First-principles data

ordered Ta0.5Nb0.5Mo4 (space group Cmmm) (+2% biaxial strain parallel to (001), zero out-of-plane strain) was studied in DFT-HSE06 (remark: doubtful), where its DOS near EF (about ±0.2 eV) equals 0.356 states/eV per atom.